DFT results

Q: What does r2SCAN give for Sm2Ru in Pnma (remark: 4f moments left out)?
A: The net moment is 0.00 μB per atom.

Task: estimate the Boltzmann equation in r²SCAN, with Be's mass set to 24.3 result for CaBe2As2 in P-3m1 (temperature: 300, mass of: Be, mass: 24.3).
Answer: share of the lattice thermal conductivity that is tunnelling between modes at 300 K by the Boltzmann equation in r2SCAN, with one element's mass changed 0.90 %, share of the heat-carrying phonons' scattering that is by four-phonon collisions at 300 K by the Boltzmann equation in r2SCAN, with one element's mass changed 7.6 %, free path beyond which half of the heat is carried at 300 K by the Boltzmann equation in r2SCAN, with one element's mass changed 27.1 nm, lattice thermal conductivity along a at 300 K by the Boltzmann equation in r2SCAN, with one element's mass changed 16.73 W/(m K), lattice thermal conductivity along b at 300 K by the Boltzmann equation in r2SCAN, with one element's mass changed 16.73 W/(m K) and lattice thermal conductivity along c at 300 K by the Boltzmann equation in r2SCAN, with one element's mass changed 8.66 W/(m K)

Task: estimate the r2SCAN result for VAs in Cmcm.
Answer: volume 16.4 Å³ per atom

Task: estimate the r²SCAN+rVV10 result for Ni2MnGa in I4/mmm.
Answer: density 8.48 g/cm³, energy above competing phases -39 meV/atom, cohesive energy 4.48 eV/atom and states at Fermi level 0.35 per eV per atom
Measurements on Ni2MnGa (L21, Fm-3m) find a density of 8.13 g/cm³ (powder, X-ray density from cell 5.825 A, X-ray diffraction).

Q: What does r2SCAN give for BaSrHfNbO6 in F-43m?
A: The energy of formation is -3.33 eV per atom.

Task: estimate the PBEsol result for ZrNbTc in P4/nmm.
Answer: resistivity at 300 K of a square wire 8 nm wide 26.0 μΩ cm

Task: estimate the r²SCAN, from the optical spectrum result for ScTi2Sn in Cmcm.
Answer: plasma energy of the free electrons 1.76 eV

Task: estimate the r2SCAN result for AlHf3N2 in P63/mmc.
Answer: computed band gap 0.00 eV